First-principles data

Crystal	Symmetry	Theory	Remark	Result
Al(111)/BAs(110)	-	r2SCAN+rVV10 with HSE06 band edges	this method failed a lab check: a barrier's change between two metals on one substrate	n-type Schottky barrier 1.32 eV; p-type Schottky barrier 0.433 eV
ordered Mg1.4Zn1.6InNS3	Pmc2_1, No. 26	an estimate of the branch point (r2SCAN)	-	branch-point energy relative to the valence band maximum 1.65 eV
TiO2(112) [I4_1/amd]/GdTaO4(001) stack, coincidence cell 2	-	r2SCAN+rVV10	-	work of separation 2.02 J/m2; minimum interfacial distance 1.97 Å; dipole potential step across the interface 0.606 eV
I41/amd Sn(110) on Pnma LaAsTe(001)	-	r2SCAN+rVV10	-	minimum interfacial distance 2.87 Å; dipole potential step across the interface 0.794 eV
Hf4Zr2O11	P-1, No. 2	DFT (r2SCAN)	-	density 8.54 g/cm^3; crystal binding energy relative to isolated atoms 7.62 eV/atom
Re6ZnAl2	I4/mmm, No. 139	a learned potential, on a structure that the potential relaxed and DFT didn't	-	V_MLIP (MLIP-relaxed geometry, not DFT-relaxed) 14.18 Å3/atom; MLFF formation energy E_form of the MLFF-optimised structure without DFT re-optimisation -0.131 eV/atom; machine-learned force field energy above the hull of competing phases (MLFF-optimised geometry, not optimised by DFT) 46 meV per atom
CsCuO(100)/HoN(100) stack	-	r2SCAN+rVV10	-	work of separation 0.717 J/m2; minimum interfacial distance 2.21 Å; dipole potential step across the interface -1.22 eV
monolayer TiS3/Pt(111)	-	r2SCAN+rVV10 with HSE06 band edges	this method failed a lab check: a barrier's change between two contacts, against spectra	n-type Schottky barrier 0.211 eV; p-type Schottky barrier 0.904 eV
CaH2(011)/LaCuO2(01-12) stack	-	r2SCAN+rVV10	-	work of separation 1.11 J/m2; minimum interfacial distance 2.29 Å; dipole potential step across the interface 0.500 eV
Y3Ge4(001)/BaSrTi2O6(100) [perovskite (110)] stack	-	r2SCAN+rVV10	-	minimum interfacial distance 2.10 Å; dipole potential step across the interface -0.836 eV
SrCl2(111)/PbS(100) stack, coincidence cell 2	-	r2SCAN+rVV10	-	work of separation 0.310 J/m2; minimum interfacial distance 3.04 Å; dipole potential step across the interface 0.0384 eV
HfMoNiB2	Imm2, No. 44	DFT (r2SCAN)	-	G 179 GPa; Young modulus 434 GPa
Au(111)/tetragonal ZrO2(001) stack	-	r2SCAN+rVV10	this method failed a lab check: work of separation	work of separation 0.637 J/m2
cubic CdS(110)/BaMg2Sb2(0001) stack	-	r2SCAN+rVV10	-	work of separation 0.825 J/m2; minimum interfacial distance 2.40 Å; dipole potential step across the interface 1.34 eV
Pb/Si(001)	-	DFT (r2SCAN)	-	specific interface energy γ_i 0.860 J/m2
P63/m LaBr3(10-10) on P63/m PrBr3(10-10)	-	r2SCAN+rVV10	-	work of separation 0.438 J/m2; minimum interfacial distance 3.17 Å; dipole potential step across the interface -0.0681 eV
W(110) on MoC(10−11) (tungsten carbide structure)	-	r2SCAN+rVV10	-	work of separation 4.72 J/m2; work of adhesion (capped at twice the metal surface energy) 4.72 J/m2; Young contact angle θ_Y 78.0 deg; interfacial distance 2.16 Å
Nb2WB2	P4/mbm, No. 127	DFT (r2SCAN)	-	magnetization M 0.00 μB/atom
Ho4Pt9Al24	P-1, No. 2	DFT (r2SCAN)	-	G 87 GPa; Young modulus 216 GPa
WN(10-10)/MgO(100) stack	-	r2SCAN+rVV10	-	minimum interfacial distance 2.08 Å; dipole potential step across the interface 2.25 eV
Mo on In2AsP(110)	-	DFT (r2SCAN)	-	specific interface energy γ_i 0.839 J/m2
P-3m1 NiTe2(0001) on Pnma MoO3(100)	-	r2SCAN+rVV10 with HSE06 band edges	this method failed a lab check: a barrier's change between two metals on one substrate	n-type Schottky barrier 0.289 eV; p-type Schottky barrier 2.91 eV
ordered Mg0.75Zn0.25Te0.125Se0.25S0.625	P-4m2, No. 115	DFT (r2SCAN)	-	epitaxial strain on GaAs(001) (best simple symmetry-preserving lattice match) 2.1 %
Sc2C(0001)/Ti2N(111) stack, coincidence cell 2	-	r2SCAN+rVV10	-	work of separation 2.91 J/m2; minimum interfacial distance 2.10 Å; junction contact potential 0.116 eV
Nb3B4(001)/NiS(11-20) stack	-	r2SCAN+rVV10	-	work of separation 3.40 J/m2; minimum interfacial distance 2.25 Å; junction contact potential -1.54 eV
R-3c Al2O3(0001) on R-3m Sb2Te2Se(0001)	-	r2SCAN+rVV10 with HSE06 band edges	-	valence band offset (Al2O3 relative to Sb2Te2Se) -2.48 eV; conduction band offset (Al2O3 relative to Sb2Te2Se) 5.51 eV
K/BP(110)	-	r2SCAN with HSE06 band edges	this method failed a lab check: a barrier's change between two contacts on one III–V crystal; this method failed a lab check: a barrier's change between two nitrides or other such compounds on Si or Ge	n-type Schottky barrier 1.14 eV; p-type Schottky barrier 0.805 eV
KI(100)/SrGd2O4(001) stack	-	r2SCAN+rVV10	-	work of separation 0.441 J/m2; minimum interfacial distance 2.72 Å; dipole potential step across the interface -0.0691 eV
ScPO4(100) on a Ca2SnO4(010) substrate	-	r2SCAN+rVV10 with HSE06 band edges	-	valence band offset (ScPO4 relative to Ca2SnO4) -0.637 eV; conduction band offset (ScPO4 relative to Ca2SnO4) 1.60 eV
HfS2(0001) on a BeSe(111)A substrate	-	r2SCAN+rVV10 with HSE06 band edges	-	valence band offset (HfS2 relative to BeSe) -1.31 eV; conduction band offset (HfS2 relative to BeSe) -2.80 eV
2D heterostructure WSe2/PtSe2	-	r2SCAN+rVV10 with HSE06 band edges	-	conduction band offset (WSe2 relative to PtSe2) 0.523 eV
R-3m CdCl2(0001) on Fm-3m CaF2(111)	-	r2SCAN+rVV10	-	work of separation 0.295 J/m2; minimum interfacial distance 3.20 Å; dipole potential step across the interface -0.171 eV